Computed values

DFT (PBEsol) predicts that InLi₂Mg in I4/mmm, tetragonal has a volume of 18.3 Å³/atom. r2SCAN meta-GGA predicts that HfZrO4 in Pc has a volume of 11.2 Å³/atom.